Compound & Symmetry & Theory & Wavenumber of the highest-lying longitudinal polar phonon [cm^-1] & expt. \\
\hline
TlMo₂O₂Cl₇ & Pmmn, no. 59 & r2SCAN+U+rVV10 and HSE06 & 1050 & - \\
Mg₃MnO₂(BO₃)₂ & C2/m, no. 12 & r2SCAN+U and HSE06 & 1519 & - \\
nickel arsenate & Cmce, no. 64 & r2SCAN+U and HSE06 & 901 & - \\
SrMg₂MoN₄ & Pmn2₁, no. 31 & DFT-r2SCAN & 905 & - \\
iron carbonate & C2/c, no. 15 & r2SCAN+U and HSE06 & 1577 & - \\
KZnP & P6₃/mmc, no. 194 & DFT-r2SCAN & 368 & - \\
BaGa₂As₂O₇ & R32, no. 155 & DFT-r2SCAN & 989 & - \\
MgZn₃(CO₃)₄ & R3̄, no. 148 & DFT-r2SCAN & 1584 & - \\
ScV2O6 & Cm & r2SCAN+U and HSE06 & 974 & - \\
Y₄OsBr₄ & C2/c, no. 15 & r2SCAN and r2SCAN+rVV10 & 212 & - \\
CoFeO(PO₄) & Pnma, no. 62 & r2SCAN+U and HSE06 & 1188 & - \\
LaNb₃O₉ & C2, no. 5 & DFT-r2SCAN & 967 & - \\
NH3 & P213 & r2SCAN and r2SCAN+rVV10 & 3519 & - \\
Ba2Zr3O8 & C2/m & DFT-r2SCAN & 649 & - \\
alpha-Eu₂GeS₄ & - & r2SCAN and HSE06 & 419 & - \\
petedunnite (CaZnSi2O6) & C2/c & DFT-r2SCAN & 1124 & - \\
gallium(III) telluride & Imm2, no. 44 & r2SCAN and r2SCAN+rVV10 & 241 & - \\
Ca5Si2O8(SO4) & Pnma & DFT-r2SCAN & 1188 & - \\
Na₃NiH₅ & Cmcm, no. 63 & DFT-r2SCAN & 1901 & - \\
ZrVO4 & P2/c & r2SCAN+U and HSE06 & 848 & - \\
Ca₂La₃Sb₃O₁₄ & R3̄m, no. 166 & DFT-r2SCAN & 723 & - \\
Ca2CrVO6 & P21/c & r2SCAN+U and HSE06 & 794 & - \\
Y₂Co(SO₄)₂(TeO₃)₂ & P1̄, no. 2 & r2SCAN+U and HSE06 & 1227 & - \\
Ag₂PdO₂ & Immm, no. 71 & DFT-r2SCAN & 543 & - \\
Zn₂SnSiP₄ & I4̄, no. 82 & DFT-r2SCAN & 475 & - \\
AsS₂ & P1̄, no. 2 & r2SCAN and r2SCAN+rVV10 & 398 & - \\
iridium trifluoride & R3̄c, no. 167 & DFT-r2SCAN & 601 & - \\
LaYV2O8 & I-4m2 & DFT-r2SCAN & 953 & - \\
CaSc₂Te₄ & P2/m, no. 10 & r2SCAN and r2SCAN+rVV10 & 265 & - \\
CaSnGeO₅ & C2/c, no. 15 & DFT-r2SCAN & 838 & - \\
wurtzite ZnO & P63mc & DFT-r2SCAN & 567 & zone-centre LO phonon 72 meV (hexagonal, 300 K) \\
Ba₃Sn₂ & P4₃2₁2, no. 96 & DFT-r2SCAN & 142 & - \\